Calculated properties

Compound, Space group, Case, Functional, Remark, Photon energy at which the absorption coefficient reaches 1 μm⁻¹ [eV]
Al5Si4C4N5, "P3m1, #156", "gap: HSE06, wavelength: 589, thickness: 500", "r2SCAN+rVV10 with independent particles and HSE06's gap, where absorption reaches 1 per μm", "by direct transitions alone, 2.95 eV above the indirect gap", 3.95
Al2Mg2Ba2Li2GeSiN8, "P-4, #81", "gap: HSE06, wavelength: 589, thickness: 500", "r2SCAN with independent particles and HSE06's gap, where absorption reaches 1 per μm", "by direct transitions alone, 0.34 eV above the indirect gap", 3.84
K7La5H2O10, C2/m, "gap: HSE06, wavelength: 589, thickness: 500", "r2SCAN with independent particles and HSE06's gap, where absorption reaches 1 per μm", -, 3.98
IrTi8Al15O40, "P1, #1", "gap: HSE06, wavelength: 589, thickness: 500", "r2SCAN with independent particles and HSE06's gap, where absorption reaches 1 per μm", -, 3.04